compound, space group, case, theory, calculated E_g [eV]
YLu2Sc3Pd6, Immm, "+1% uniaxial strain along [001], other dimensions held", r²SCAN, 0.0